Calculated properties

Fe<sub>2</sub>NiB in #62
functional: r2SCAN
energy of formation: -0.1 eV/atom

YAuIn<sub>2</sub> in #139
functional: r2SCAN
energy of formation: -0.6 eV/atom

AgZn2AlS4 in I-42m, (101) surface
functional: r2SCAN
remark: may be polar
surface energy: 0.8 J/m2

BiSc<sub>3</sub>Te<sub>2</sub> in #71
functional: r²SCAN+rVV10, harmonic
lowest optical phonon at Γ (negative if imaginary) by r2SCAN: 48 cm⁻¹
highest phonon at Γ without the LO shift by r2SCAN: 212 cm⁻¹
lowest phonon among the waves that double the cell (negative if imaginary) by r2SCAN: 35 cm⁻¹
most imaginary phonon (negative, or 0 if there is none) by r2SCAN: 0 cm⁻¹
top of the phonon spectrum by r2SCAN: 216 cm⁻¹
mean phonon frequency by r2SCAN: 129 cm⁻¹

strontium scandate in #62
functional: r2SCAN
density: 4.60 g/cm³
energy above competing phases: -42 meV/atom
cohesive energy: 6.68 eV/atom
lab value: density = 4.59 g/cm³

schafarzikite-type MgSb<sub>2</sub>O<sub>4</sub>
functional: G0W0 with spin-orbit coupling
calculated band gap: 4.2 eV

ZnInPS in #160
functional: HSE06
volume: 23 Å³/atom

LaHfPd<sub>6</sub> in #123
functional: r2SCAN
bulk modulus: 147 GPa